Computed values

Compound & Symmetry & Method & Result \\
\hline
RbPbMgCl6 & P-31c & r²SCAN+rVV10 & calculated minimum direct band gap 0.38 eV; bandgap calculated with spin–orbit coupling (SOC) 0.33 eV \\
CuMnGaO₄ & P4₁22 & HSE06 & calculated minimum direct band gap 0.89 eV \\
orthorhombic GdScO₃ & - & HSE06 & calculated minimum direct band gap 6.19 eV \\
Cs₄US₅ & I4 & HSE06 & calculated minimum direct band gap 2.31 eV; bandgap calculated with spin–orbit coupling (SOC) 1.83 eV; calculated direct gap Eg,dir with spin-orbit coupling included 1.91 eV \\
FrCaAlF₆ & Imma & HSE06 & calculated minimum direct band gap 8.82 eV; bandgap calculated with spin–orbit coupling (SOC) 8.58 eV; calculated direct gap Eg,dir with spin-orbit coupling included 8.60 eV \\
Cs2SiB4S9 & C2 & r²SCAN+rVV10 & calculated minimum direct band gap 2.80 eV \\
CdGa2SeS3 & P1 & HSE06 & calculated minimum direct band gap 3.00 eV; bandgap calculated with spin–orbit coupling (SOC) 2.96 eV \\
CuMnCr₂O₆ & R3 & HSE06 & calculated minimum direct band gap 2.16 eV \\
CsTlIBr & R3m & HSE06 & calculated minimum direct band gap 3.86 eV; bandgap calculated with spin–orbit coupling (SOC) 3.52 eV; calculated direct gap Eg,dir with spin-orbit coupling included 3.55 eV \\
C₁₈H₃₆La₂O₁₈S₆ & P-1 & r²SCAN+rVV10 & calculated minimum direct band gap 3.99 eV \\
CsSr₂YBr₈ & P2/m & HSE06 & calculated minimum direct band gap 4.80 eV; bandgap calculated with spin–orbit coupling (SOC) 4.74 eV \\
Ba₃Mo₂O₈ & C2 & HSE06 & calculated minimum direct band gap 2.12 eV \\